Relaxed structures from a DFT study of SiH2I adsorbed on Si-terminated C54-TiSi2(111) precovered with 3.7 N(CH3)2 per nm²

They can include metastable forms and reference structures, such as a clean host or a free molecule. Learned potentials proposed many of the starting structures, and made any amorphous part.

A slab (C10H32IN5Si49Ti24), relaxed in rev-vdW-DF2 with the first 30 atoms held:
121
Lattice="11.8869 0 0 -3.2621 11.4608 0 0 0 25" pbc="T T F"
Si 0.07 2.651 6
Si 6.014 2.651 6
Si 2.945 6.471 6
Si 8.889 6.471 6
Si -0.123 10.292 6
Si 5.82 10.292 6
Si 3.042 1.896 6.934
Si 8.986 1.896 6.934
Si -0.026 5.716 6.934
Si 5.917 5.716 6.934
Si 2.849 9.536 6.934
Si 8.792 9.536 6.934
Ti 5.072 0.384 7.256
Ti 11.016 0.384 7.256
Ti 2.004 4.204 7.256
Ti 7.947 4.204 7.256
Ti -1.065 8.024 7.256
Ti 4.879 8.024 7.256
Ti -0.968 3.448 8.19
Ti 4.975 3.448 8.19
Ti 1.907 7.269 8.19
Ti 7.85 7.269 8.19
Ti -1.162 11.089 8.19
Ti 4.782 11.089 8.19
Si 1.062 1.936 8.512
Si 7.005 1.936 8.512
Si 3.937 5.757 8.512
Si 9.88 5.757 8.512
Si 0.868 9.577 8.512
Si 6.812 9.577 8.512
Si 3.998 1.196 9.441
Si 0.922 5.034 9.448
Si 3.781 8.848 9.446
Si 9.92 1.214 9.451
Si 6.855 5.017 9.452
Si -2.171 8.841 9.452
Si 2.929 3.437 9.705
Si 8.862 3.462 9.736
Si -0.156 7.277 9.72
Si 5.797 7.282 9.716
Si 2.735 11.102 9.733
Si 8.672 11.108 9.752
Si -0.223 10.35 10.534
Si -0.036 2.696 10.595
Si 5.907 2.73 10.565
Si 2.827 6.514 10.566
Si 8.764 6.522 10.552
Si 5.721 10.349 10.589
Ti 2.033 1.175 11.113
Ti 7.929 1.186 11.114
Ti -1.096 4.995 11.08
Ti 4.852 5.002 11.133
Ti 1.789 8.816 11.121
Ti 7.745 8.812 11.191
Ti 1.929 4.216 11.858
Ti 4.692 7.967 11.885
Ti 10.883 0.35 12.035
Ti 5.018 0.384 11.997
Ti 7.877 4.233 11.992
Ti -1.106 8.015 11.988
Si 0.918 6.499 12.14
Si 3.944 2.733 12.213
Si 9.939 2.722 12.184
Si 6.767 6.56 12.195
Si 3.822 10.334 12.185
Si -2.212 10.361 12.186
Si 6.275 2.393 12.914
Si 9.072 6.341 12.929
Si 0.073 10.115 12.898
Si 0.443 2.518 13.029
Si 6.044 9.888 13.132
Si 3.147 6.287 13.187
H 10.662 0.08 13.979
N 7.072 3.509 14.095
N -1.654 7.112 14.107
N 0.997 11.055 14.138
H -0.582 5.265 14.218
H 5.426 4.85 14.265
H 2.937 1.239 14.394
H 2.329 9.411 14.416
Si 0.105 0.787 14.516
H 8.623 2.101 14.49
H 9.181 8.891 14.56
H 1.889 4.315 14.844
C -0.79 6.154 14.829
C 6.231 4.43 14.88
N 3.101 6.039 14.921
N 5.89 9.569 14.872
C 3.64 0.631 14.979
C 8.069 2.9 14.999
H 7.15 7.9 15.017
C -2.037 8.173 15.046
C 1.843 10.205 15
H 0.171 6.638 15.078
H -2.311 11.166 15.104
H 4.648 11.255 15.08
H 8.793 3.664 15.325
H 6.852 5.258 15.263
H 4.237 7.763 15.294
H 4.428 1.299 15.371
H -1.13 8.709 15.377
H 2.618 10.827 15.47
C 2.47 4.906 15.57
H 5.785 3.901 15.744
C 6.739 8.698 15.652
C 5.234 10.564 15.704
H 3.107 0.18 15.835
H -1.281 5.828 15.765
C 3.773 6.931 15.845
H 1.236 9.742 15.802
H 7.577 2.477 15.897
H 9.356 7.75 15.939
H 3.221 4.23 16.028
H 7.573 9.251 16.13
H 5.966 11.162 16.28
H 1.785 5.234 16.376
H 4.562 6.403 16.418
H 4.555 10.075 16.43
H 6.159 8.226 16.467
H 3.06 7.348 16.584
I 11.201 1.879 16.699

A slab (C10H32IN5Si49Ti24), relaxed in rev-vdW-DF2 with the first 30 atoms held:
121
Lattice="11.8869 0 0 -3.2621 11.4608 0 0 0 25" pbc="T T F"
Si 0.07 2.651 6
Si 6.014 2.651 6
Si 2.945 6.471 6
Si 8.889 6.471 6
Si -0.123 10.292 6
Si 5.82 10.292 6
Si 3.042 1.896 6.934
Si 8.986 1.896 6.934
Si -0.026 5.716 6.934
Si 5.917 5.716 6.934
Si 2.849 9.536 6.934
Si 8.792 9.536 6.934
Ti 5.072 0.384 7.256
Ti 11.016 0.384 7.256
Ti 2.004 4.204 7.256
Ti 7.947 4.204 7.256
Ti -1.065 8.024 7.256
Ti 4.879 8.024 7.256
Ti -0.968 3.448 8.19
Ti 4.975 3.448 8.19
Ti 1.907 7.269 8.19
Ti 7.85 7.269 8.19
Ti -1.162 11.089 8.19
Ti 4.782 11.089 8.19
Si 1.062 1.936 8.512
Si 7.005 1.936 8.512
Si 3.937 5.757 8.512
Si 9.88 5.757 8.512
Si 0.868 9.577 8.512
Si 6.812 9.577 8.512
Si 0.916 5.031 9.444
Si 6.849 5.028 9.44
Si 3.794 8.854 9.449
Si 3.996 1.205 9.465
Si 9.926 1.192 9.459
Si -2.148 8.838 9.45
Si 2.922 3.457 9.707
Si -0.141 7.282 9.732
Si 5.801 7.278 9.728
Si 2.725 11.095 9.729
Si 8.676 11.087 9.717
Si 8.854 3.455 9.751
Si 5.899 2.721 10.507
Si 8.766 6.537 10.529
Si -0.05 2.68 10.558
Si 2.828 6.537 10.569
Si 5.709 10.334 10.602
Si -0.244 10.361 10.552
Ti 1.974 1.193 11.15
Ti 7.912 1.168 11.09
Ti 1.797 8.844 11.113
Ti 7.762 8.828 11.142
Ti -1.053 4.994 11.155
Ti 4.872 5.025 11.164
Ti 1.841 4.211 11.84
Ti 10.892 0.363 11.89
Ti 4.759 8.038 11.89
Ti 4.983 0.401 11.97
Ti 7.84 4.249 12.006
Ti -1.124 8.047 11.974
Si 3.819 2.736 12.197
Si 0.959 6.546 12.223
Si -2.227 10.386 12.228
Si 3.8 10.359 12.214
Si 6.797 6.598 12.259
Si 9.825 2.619 12.357
Si 6.12 2.556 12.845
Si 9.133 6.31 12.864
Si 0.08 10.076 12.903
Si 0.29 2.553 13.12
Si 3.235 6.187 13.082
Si 6.046 10.204 13.223
H 7.698 4.373 14.001
N -1.911 7.297 14.119
N 0.942 11.11 14.104
H 2.662 1.095 14.318
H 8.341 8.629 14.302
Si 8.903 3.452 14.366
H 2.316 9.526 14.424
H 5.309 4.907 14.523
H -0.352 5.891 14.489
H 2.052 3.951 14.793
N 3.555 6.031 14.813
H 4.312 8.601 14.801
C 3.446 0.615 14.917
N 0.473 2.559 14.867
C 9.153 8.217 14.912
N 6.034 9.796 14.929
C -0.895 6.698 15
C 1.89 10.378 14.969
H 10.74 1.303 15.268
H 4.129 1.39 15.303
H 9.734 4.281 15.289
C 4.654 5.246 15.339
H -0.175 7.481 15.295
H -2.111 9.05 15.286
H 2.711 11.045 15.276
H 1.936 7.245 15.36
H 7.863 10.719 15.373
C 1.432 3.415 15.529
C 5.027 8.967 15.551
H 2.97 0.105 15.778
C -0.342 1.823 15.801
C 2.71 6.622 15.829
H 8.715 7.688 15.78
H 4.289 4.346 15.875
H -1.364 6.291 15.914
H 1.374 10.002 15.874
C 6.998 10.287 15.891
I 7.627 1.991 16.009
H 5.492 8.085 16.034
H 5.264 5.833 16.052
H 2.103 2.834 16.192
H 0.914 4.163 16.162
H 4.473 9.525 16.333
H 0.254 1.071 16.358
H 2.208 5.854 16.448
H 11.084 2.498 16.55
H 3.296 7.259 16.518
H 7.353 9.462 16.536
H 6.557 11.059 16.551

A slab (C10H32IN5Si49Ti24), relaxed in rev-vdW-DF2 with the first 30 atoms held:
121
Lattice="11.8869 0 0 -3.2621 11.4608 0 0 0 25" pbc="T T F"
Si 0.07 2.651 6
Si 6.014 2.651 6
Si 2.945 6.471 6
Si 8.889 6.471 6
Si -0.123 10.292 6
Si 5.82 10.292 6
Si 3.042 1.896 6.934
Si 8.986 1.896 6.934
Si -0.026 5.716 6.934
Si 5.917 5.716 6.934
Si 2.849 9.536 6.934
Si 8.792 9.536 6.934
Ti 5.072 0.384 7.256
Ti 11.016 0.384 7.256
Ti 2.004 4.204 7.256
Ti 7.947 4.204 7.256
Ti -1.065 8.024 7.256
Ti 4.879 8.024 7.256
Ti -0.968 3.448 8.19
Ti 4.975 3.448 8.19
Ti 1.907 7.269 8.19
Ti 7.85 7.269 8.19
Ti -1.162 11.089 8.19
Ti 4.782 11.089 8.19
Si 1.062 1.936 8.512
Si 7.005 1.936 8.512
Si 3.937 5.757 8.512
Si 9.88 5.757 8.512
Si 0.868 9.577 8.512
Si 6.812 9.577 8.512
Si 0.92 5.043 9.438
Si 6.848 5.023 9.442
Si -2.158 8.842 9.44
Si 3.814 8.855 9.444
Si 4.016 1.207 9.456
Si 9.915 1.214 9.459
Si 2.942 3.458 9.734
Si 8.852 3.48 9.739
Si -0.155 7.281 9.717
Si 5.81 7.272 9.709
Si 2.74 11.097 9.749
Si 8.661 11.098 9.692
Si 2.858 6.514 10.542
Si -0.216 10.369 10.545
Si 0.009 2.742 10.559
Si 5.879 2.698 10.616
Si 8.781 6.558 10.622
Si 5.683 10.352 10.582
Ti 2.015 1.184 11.074
Ti -1.084 5.007 11.14
Ti 4.892 5.012 11.132
Ti 1.81 8.803 11.095
Ti 7.723 8.847 11.06
Ti 7.911 1.185 11.182
Ti 10.905 0.354 11.898
Ti 4.813 8.05 11.877
Ti 4.944 0.354 11.992
Ti 7.816 4.137 12.043
Ti 1.93 4.202 11.958
Ti -1.207 7.998 11.955
Si 9.873 2.674 12.091
Si 0.856 6.512 12.132
Si -2.187 10.367 12.131
Si 6.91 6.6 12.223
Si 3.777 10.332 12.215
Si 4.01 2.738 12.304
Si 0.147 9.877 12.848
Si 0.316 2.402 12.9
Si 3.176 6.361 12.954
Si 9.128 6.062 13.145
Si 6.269 2.318 13.222
Si 6.077 10.146 13.163
N -1.958 7.431 14.051
N 0.828 10.95 14.1
H 2.357 0.707 14.184
H 8.156 8.598 14.179
N 8.606 4.799 14.32
Si 1.846 3.982 14.528
H 10.59 4.069 14.461
H 2.383 9.546 14.493
H -0.248 6.249 14.563
H 8.372 1.12 14.66
H 6.757 5.77 14.753
C 9.05 8.368 14.769
C 3.101 0.272 14.862
H 4.702 8.437 14.94
N 6.15 9.961 14.901
N 6.477 1.991 14.953
C 9.657 4.058 15.037
C -0.872 7.046 14.982
H -2.293 9.309 14.963
C 1.76 10.276 15.029
H 10.872 -0.001 15.141
H 9.376 3.012 15.201
H -0.225 7.919 15.173
H 0.653 4.5 15.278
C 7.533 5.176 15.258
H 3.594 1.084 15.403
H 2.24 2.803 15.37
C 7.642 1.299 15.463
H 2.412 11.02 15.499
H 4.701 2.935 15.595
C 5.376 8.973 15.626
H -0.686 11.091 15.597
H 7.058 4.274 15.655
H 8.737 7.939 15.739
C 7.02 10.755 15.749
H 1.2 9.745 15.823
H 7.38 0.313 15.894
I 3.416 5.743 15.919
H -1.288 6.704 15.947
C 5.562 2.39 16.004
H 9.857 4.522 16.02
H 7.936 5.762 16.107
H 6.028 8.22 16.112
H 8.123 1.88 16.274
H 7.721 10.117 16.32
H 4.76 9.442 16.42
H 6.439 11.337 16.491
H 5.2 1.516 16.578
H 6.055 3.056 16.741

A slab (C10H32IN5Si49Ti24), relaxed in rev-vdW-DF2 with the first 30 atoms held:
121
Lattice="11.8869 0 0 -3.2621 11.4608 0 0 0 25" pbc="T T F"
Si 0.07 2.651 6
Si 6.014 2.651 6
Si 2.945 6.471 6
Si 8.889 6.471 6
Si -0.123 10.292 6
Si 5.82 10.292 6
Si 3.042 1.896 6.934
Si 8.986 1.896 6.934
Si -0.026 5.716 6.934
Si 5.917 5.716 6.934
Si 2.849 9.536 6.934
Si 8.792 9.536 6.934
Ti 5.072 0.384 7.256
Ti 11.016 0.384 7.256
Ti 2.004 4.204 7.256
Ti 7.947 4.204 7.256
Ti -1.065 8.024 7.256
Ti 4.879 8.024 7.256
Ti -0.968 3.448 8.19
Ti 4.975 3.448 8.19
Ti 1.907 7.269 8.19
Ti 7.85 7.269 8.19
Ti -1.162 11.089 8.19
Ti 4.782 11.089 8.19
Si 1.062 1.936 8.512
Si 7.005 1.936 8.512
Si 3.937 5.757 8.512
Si 9.88 5.757 8.512
Si 0.868 9.577 8.512
Si 6.812 9.577 8.512
Si 0.92 5.044 9.437
Si 6.847 5.023 9.442
Si -2.158 8.841 9.44
Si 3.814 8.856 9.444
Si 4.016 1.207 9.455
Si 9.915 1.214 9.459
Si 2.942 3.458 9.733
Si 8.852 3.48 9.738
Si -0.156 7.281 9.717
Si 5.81 7.272 9.71
Si 2.74 11.097 9.749
Si 8.661 11.097 9.692
Si 2.859 6.514 10.542
Si -0.215 10.369 10.547
Si 0.011 2.743 10.559
Si 5.879 2.698 10.616
Si 8.779 6.558 10.623
Si 5.683 10.352 10.582
Ti 2.015 1.184 11.072
Ti -1.084 5.008 11.139
Ti 4.893 5.011 11.133
Ti 1.811 8.802 11.094
Ti 7.723 8.847 11.061
Ti 7.911 1.185 11.184
Ti 10.906 0.354 11.897
Ti 4.813 8.051 11.878
Ti 4.942 0.355 11.992
Ti 7.818 4.136 12.042
Ti 1.93 4.204 11.957
Ti -1.208 7.997 11.956
Si 9.874 2.673 12.088
Si 0.856 6.512 12.133
Si -2.185 10.367 12.131
Si 6.909 6.598 12.228
Si 3.775 10.332 12.213
Si 4.008 2.737 12.302
Si 0.151 9.87 12.849
Si 0.319 2.401 12.899
Si 3.175 6.362 12.954
Si 9.129 6.063 13.146
Si 6.266 2.321 13.221
Si 6.071 10.154 13.164
N -1.966 7.436 14.053
N 0.828 10.949 14.098
H 2.354 0.701 14.188
H 8.14 8.593 14.174
N 8.624 4.79 14.319
H 10.622 4.096 14.442
Si 1.849 3.986 14.525
H 2.384 9.544 14.489
H -0.246 6.27 14.569
H 8.355 1.134 14.692
H 6.76 5.723 14.769
C 9.035 8.371 14.766
C 3.096 0.26 14.865
H 4.702 8.447 14.947
N 6.142 9.979 14.903
N 6.456 2.004 14.955
C 9.691 4.056 15.021
C -0.881 7.059 14.988
H -2.314 9.317 14.956
C 1.772 10.285 15.024
H 10.859 0.023 15.136
H 9.431 3.001 15.167
H -0.244 7.939 15.184
H 0.658 4.509 15.276
C 7.559 5.155 15.269
H 3.583 1.066 15.418
H 2.242 2.808 15.371
C 7.627 1.34 15.49
H 2.437 11.034 15.47
H 4.656 2.922 15.562
C 5.372 8.991 15.631
H -0.693 11.068 15.589
H 7.113 4.247 15.685
H 8.724 7.945 15.738
C 7.011 10.777 15.747
H 1.223 9.768 15.834
I 3.416 5.755 15.916
H -1.298 6.71 15.95
H 7.368 0.37 15.959
C 5.525 2.407 15.991
H 9.885 4.508 16.01
H 7.961 5.761 16.103
H 6.027 8.243 16.122
H 8.107 1.952 16.277
H 7.716 10.143 16.318
H 4.753 9.46 16.423
H 6.43 11.358 16.489
H 5.179 1.536 16.581
H 5.994 3.1 16.716

A slab (C10H30N5Si48Ti24), relaxed in rev-vdW-DF2 with the first 30 atoms held:
117
Lattice="11.8869 0 0 -3.2621 11.4608 0 0 0 25" pbc="T T F"
Si 0.07 2.651 6
Si 6.014 2.651 6
Si 2.945 6.471 6
Si 8.889 6.471 6
Si -0.123 10.292 6
Si 5.82 10.292 6
Si 3.042 1.896 6.934
Si 8.986 1.896 6.934
Si -0.026 5.716 6.934
Si 5.917 5.716 6.934
Si 2.849 9.536 6.934
Si 8.792 9.536 6.934
Ti 5.072 0.384 7.256
Ti 11.016 0.384 7.256
Ti 2.004 4.204 7.256
Ti 7.947 4.204 7.256
Ti -1.065 8.024 7.256
Ti 4.879 8.024 7.256
Ti -0.968 3.448 8.19
Ti 4.975 3.448 8.19
Ti 1.907 7.269 8.19
Ti 7.85 7.269 8.19
Ti -1.162 11.089 8.19
Ti 4.782 11.089 8.19
Si 1.062 1.936 8.512
Si 7.005 1.936 8.512
Si 3.937 5.757 8.512
Si 9.88 5.757 8.512
Si 0.868 9.577 8.512
Si 6.812 9.577 8.512
Si 3.99 1.195 9.446
Si -2.152 8.836 9.45
Si 9.928 1.208 9.455
Si 0.931 5.036 9.452
Si 6.855 5.023 9.454
Si 3.791 8.846 9.45
Si 2.925 3.45 9.706
Si 8.855 3.459 9.735
Si -0.148 7.278 9.734
Si 5.797 7.28 9.728
Si 2.731 11.098 9.742
Si 8.676 11.087 9.711
Si -0.034 2.694 10.541
Si 5.9 2.726 10.56
Si 2.844 6.523 10.581
Si 8.766 6.54 10.565
Si 5.704 10.334 10.578
Si -0.232 10.358 10.567
Ti 1.999 1.182 11.098
Ti 7.92 1.169 11.117
Ti -1.083 4.99 11.111
Ti 4.864 5.012 11.147
Ti 1.794 8.818 11.121
Ti 7.751 8.841 11.138
Ti 10.897 0.381 11.881
Ti 1.921 4.227 11.872
Ti 4.745 8.014 11.912
Ti 4.982 0.387 12.002
Ti 7.844 4.221 12.002
Ti -1.143 8.018 12.004
Si 9.822 2.682 12.146
Si 3.934 2.744 12.184
Si 0.908 6.506 12.159
Si 6.806 6.589 12.232
Si 3.79 10.33 12.198
Si -2.195 10.392 12.209
Si 6.247 2.393 12.915
Si 0.251 2.562 12.901
Si 9.129 6.212 12.918
Si 0.131 10.014 12.923
Si 6.098 10.11 13.136
Si 3.175 6.295 13.198
N 7.091 3.453 14.122
N -1.86 7.236 14.117
N 0.923 11.137 14.111
H 2.545 1.02 14.248
H 5.508 4.862 14.325
H -0.422 5.689 14.415
H 8.49 8.684 14.369
H 8.555 1.944 14.466
H 2.47 9.735 14.499
H 2.674 3.891 14.676
H 10.77 0.331 14.891
C 3.336 0.6 14.882
C 6.293 4.392 14.929
N 3.075 5.943 14.93
N 6.361 10.026 14.869
C 8.068 2.773 14.997
C -0.884 6.52 14.966
C 9.276 8.187 14.952
C 1.916 10.527 15.018
H 5.394 8.187 15.098
H 3.951 1.43 15.272
H 8.846 3.488 15.316
H 6.948 5.188 15.326
H -0.086 7.216 15.279
H -1.922 8.957 15.343
H 2.638 11.295 15.351
C 2.633 4.667 15.456
H 3.293 7.953 15.488
C 7.093 11.048 15.591
H 2.868 0.076 15.737
C 5.816 8.992 15.717
H 5.823 3.867 15.782
H 1.59 4.711 15.836
H 8.813 7.665 15.81
H 7.563 2.371 15.897
H -1.382 6.119 15.869
C 3.072 6.981 15.941
H 1.417 10.095 15.907
H 7.936 10.611 16.163
H 9.705 0.121 16.314
H 3.279 4.344 16.297
H 2.081 7.052 16.438
H 6.603 8.548 16.36
H 5.021 9.377 16.39
H 3.821 6.785 16.735
